| crystal | symmetry | case | method | theoretical energy band gap [eV] | lab value |
|---|---|---|---|---|---|
| hexagonal-diamond Ge | P63/mmc | +4.5% biaxial strain in the (11-20) plane | GFN1-xTB (tight binding) | 0.00 | - |
| GaLaO3 | Imma, No. 74 | - | DFT (PBEsol) | 3.47 | GaLaO3 (orthorhombic perovskite, Pnma): band gap = 4.4 eV |